DFT results

monoclinic ZrO2 (P21/c), Si on Zr's site next to Ti on Zr's site, charge +1, spin 1/2, about C1 symmetry, nucleus: Zr with 7 O at 2.02 to 2.46 Å, 2.12 Å from the atom with the most spin by PBEsol on HSE06 geometries (remark: a lower, rearranged state exists) → ⁹¹Zr quadrupole coupling constant CQ 37.8 MHz, net unpaired spin inside the atomic Voronoi polyhedron -0.011 electrons